DFT results

[r²SCAN on HSE06 geometries] corundum (Al2O3), Zn_Al-V_Al pair, charge -2, spin 1, about C1 symmetry, nucleus: O with 2 Al at 1.85 to 1.90 Å and 1 Zn at 2.12 Å, 3.25 Å from the atom with the most spin (remark: in a test radical the isotropic part was over 25% off the all-electron value): isotropic ¹⁷O hyperfine coupling a = -44.2 MHz, axial ¹⁷O hyperfine coupling b (A∥ = a + 2b) = -53.2 MHz